[r2SCAN+rVV10 with HSE06 band edges] orthorhombic Sb2Se3 in Pnma, Zn on Sb's site, on the 4c site with 6 Se neighbours at a mean 2.95 Å, with the pure elements as reservoirs (remark: not checked against measurements): formation energy with the Fermi level at midgap = -0.26 eV, defect charge state q (E_F at midgap) = -1 e